Calculated properties

We ran DFT-HSE06 on TiFeRhIn in F-43m and found that its calculated band gap is 0.00 eV.
We ran DFT-r2SCAN on monoclinic Na$_2$Zn$_3$F$_8$ in C2/m and found that its calculated band gap is 4.98 eV.